Calculated properties

At the LDA+U level, LiSrCuF6 in P312 shows a theoretical widest gap in the density of states around EF of 4.758 eV and a theoretical electronic gap between occupied and empty levels of 1.687 eV.